{"formula": "densified glassy SiO₂ with a single Co interstitial", "case": "defect charge +3, energetically preferred site of each cell, arithmetic mean over cells", "xc": "r2SCAN meta-GGA", "remark": "the glass is a bond-switching model; charge or spin leaves the guest in some cells", "Bader charge of Co [e]": 1.59, "net spin moment [μB]": 4}
{"formula": "bare rutile TiO₂(110)", "case": "ordered monolayer of the alcohol C12H26O (R-OH → RO* + H*, R = dodecyl, H* on a surface anion), 5.23 molecules per square nanometre, with 2 in the computational cell", "xc": "rev-vdW-DF2", "remark": "this kind of calculation missed its lab check; sensitive to the slab's thickness; such tilts were far too large; not every molecule is bonded to the surface; protons moved, so the layer isn't quite the equation's product", "mean tilt of the tails from the surface normal [degrees]": 26.5}
{"formula": "non-crystalline In–Ga–Zn oxide with [In]:[Ga]:[Zn] = 3:2:1", "case": "O atom (bonded to 1 In and 2 Ga at 1.85 to 2.07 Å), quenched, defect-free, sample ID 5", "xc": "LAK on r²SCAN geometries", "remark": "such values missed their lab check; a learned potential made the glass", "quadrupole coupling C_Q of ¹⁷O [MHz]": 4.90}
{"formula": "the reactant complex of the gas-phase ligand exchange Al(CH3)2Cl + SiH2I2 → Al(CH3)ClI + SiH2ICH3", "case": "singlet", "xc": "ωB97M-V//ωB97X-D3(BJ)", "remark": "not checked against measurements", "enthalpy at 298 K relative to the separated reactants [kJ/mol]": -32.0}
{"formula": "osmium", "sg": "#194", "case": "vacancy-assisted tantalum migration, Os-site substitutional–vacancy pair, vacancy also on the Os site", "xc": "RPBE on r²SCAN geometries", "remark": "not checked against measurements", "migration barrier (within the (001) plane) [eV]": 2.99, "upper bound on the migration barrier (in all three dimensions) [eV]": 3.12, "top of the highest hop in which the guest moves (above the lowest guest-vacancy pair) [eV]": 2.09, "solute-vacancy binding energy (positive if they attract) [eV]": 0.15}
{"formula": "CuAu-I ordered InGaAs2", "sg": "P-4m2", "case": "Ru on Ga's site, In and Ga in alternate (001) planes (the real alloy is mostly random), charge +1, atom: As with 1 Ru at 2.37 Å, 1 Ga at 2.53 Å and 2 In at 2.67 Å, 2.4 Å from the defect", "xc": "r²SCAN ΔSCF", "remark": "such values missed their lab check; one k-point can split like atoms by about 0.3 eV", "core-level As 3d binding-energy shift (relative to the perfect crystal) [eV]": 0.28, "initial-state part of the As 3d shift (relative to the perfect crystal) [eV]": 0.43, "final-state (screening) part of the As 3d shift (relative to the perfect crystal) [eV]": -0.15}
{"formula": "Co(CO)₃(NO)/Si(111):H, with each top-layer Si bonded to a single H", "case": "non-dissociative adsorption, θ = 0.87 nm⁻²", "xc": "HSE06-D3//r²SCAN+rVV10", "remark": "not checked against measurements", "adsorption energy (negative if bound) [eV]": -0.38}
{"formula": "monoclinic zirconium oxide", "case": "chlorine substitutional on oxygen complexed with a magnesium substitutional on zirconium, charge state -2, total spin 1/2, O site with CN = 3 (avg. O–Zr 2.09 Å), point group ≈ C1", "xc": "r²SCAN on HSE06 geometries", "net spin on all the Cl atoms [electrons]": 0.01, "net spin on all the Mg atoms [electrons]": 0.00, "net spin on all the O atoms [electrons]": 0.28, "net spin on all the Zr atoms [electrons]": 0.70}
{"formula": "alpha-gallia", "case": "copper substitutional on gallium, defect conc. 1E20/cm³, zero charge, 2 unpaired e⁻", "xc": "HSE06 (partly with r²SCAN force constants) + T-matrix and Boltzmann transport", "remark": "the same calculation in r2SCAN missed its lab check; leaves out scattering by the defect's spin or reorientation", "mean phonon-defect scattering rate from the mass change alone (1.5 THz) [ns⁻¹]": 0.0020, "mean phonon-defect scattering rate from the mass change alone (2 THz) [ns⁻¹]": 0.0072, "mean phonon-defect scattering rate from the mass change alone (3 THz) [ns⁻¹]": 0.053, "mean phonon-defect scattering rate from the mass change alone (4 THz) [ns⁻¹]": 0.37, "mean phonon-defect scattering rate from the mass change alone (6 THz) [ns⁻¹]": 0.81, "mean phonon-defect scattering rate from the mass change alone (8 THz) [ns⁻¹]": 1.1}
{"formula": "In at the Σ27 (115)[1-10] symmetric tilt grain boundary in fcc Cu", "case": "one solute atom per 1.00 nm²", "xc": "r2SCAN meta-GGA", "remark": "not checked against measurements", "free-surface segregation energy from a substitutional site in bulk Cu (negative if bound) (solute at its most stable site on either fracture surface) [eV]": -1.37}
{"formula": "Sn-site Al in free-standing SnO single layer", "xc": "r²SCAN+rVV10", "most stable charge with Fermi level in mid gap [e]": 1}
{"formula": "S-doped 2H-MoSe₂ (P63/mmc) with 1% of Se sites substituted (3.2×10²⁰ cm⁻³)", "case": "layered bulk, periodic dopants (q = 0), undoped r2SCAN+rVV10 cell, w/o SOC", "xc": "TASK on r²SCAN+rVV10 geometries", "remark": "not checked against measurements", "band velocity relative to the undoped band's (corrected for the array's band folding, conduction band, at the level that one electron per dopant would reach)": 0.99, "spectral weight kept by the unfolded band (conduction band, at the level that one electron per dopant would reach) [%]": 99, "share of the band on S (conduction band, at the level that one electron per dopant would reach) [%]": 0.2, "share of the band on the replaced atom before doping (conduction band, at the level that one electron per dopant would reach) [%]": 0.2}
{"formula": "silicon carbodiimide nitride", "sg": "#41", "case": "erbium substitutional on carbon", "xc": "r²SCAN with HSE06 band edges", "remark": "the carriers may be the host's own; this method missed its lab check on levels", "zero phonon line (electron capture at charge 0) [eV]": 2.94, "relaxation energy (electron capture at charge 0) [eV]": 1.23, "emission width at 300 K (electron capture at charge 0) [eV]": 0.71}
{"formula": "elementary step CH₂CN* + * → CHCN* + H* on NiAl(100) with Al termination", "xc": "harmonic transition-state theory on r²SCAN+rVV10//rev-vdW-DF2", "remark": "the same calculation in rev-vdW-DF2 missed its lab check on barriers", "log10 of the forward rate constant in s⁻¹ (200 °C)": -2.7, "log10 of the forward rate constant in s⁻¹ (300 °C)": 0.2, "log10 of the forward rate constant in s⁻¹ (400 °C)": 2.2, "log10 of the backward rate constant in s⁻¹ (300 °C, per site at unit coverages)": -0.1}
{"formula": "adsorbate-free GaN(10-10)", "case": "band of the symmetric N-C stretch of CH3 bonded to N (mixed with the rock of CH3 bonded to N; one mode per cell) at the reacting site after the step SiMe3(NMe2) → SiMe3* + NMe2*, simulation cell of 1.0 nm²", "xc": "rev-vdW-DF2", "remark": "the product may have lower forms", "harmonic wavenumber [cm-1]": 946}
{"formula": "IGZO", "sg": "#10", "case": "manganese substitutional on gallium, Ga and Zn ordered in rows, charge -1, spin 5/2, about Cs symmetry, nucleus: Ga with 5 O at 1.84 to 2.22 Å, 3.33 Å from the atom with the most spin, mean of 2 alike", "xc": "PBEsol on HSE06 geometries", "net spin on the atom (in its Voronoi cell) [electrons]": 0.009}